First-principles data

Formula	Case	Theory	Remark	Mean static dielectric constant at fixed strain	Smallest eigenvalue of the static ε_r tensor at zero strain change	Intermediate principal clamped static permittivity ε^S	Highest principal static relative permittivity at constant strain
charge-compensated Ni-doped tetragonal ZrO2 (P42/nmc) with Ni on 9.38% of cation sites and vacancies on 4.69% of O sites	no applied stress, one SQS realization with cell contents Zr29Ni3O61	DFT-PBEsol	the same calculation in r2SCAN+rVV10 missed its lab check	36.3	28.1	34.4	46.3